Calculated properties

With BEEF-vdW, we obtain for P_S (site 2 of 2) in In5GaSe4S2 in P3m1 (1 in 6) (remark: doubtful: it includes the strain energy of another functional's geometry) a substitution energy of 1.83 eV.

With DFT (r2SCAN), we obtain for Zn_In in Mg7In in C2/m (1 in 4) a substitution energy of 0.51 eV.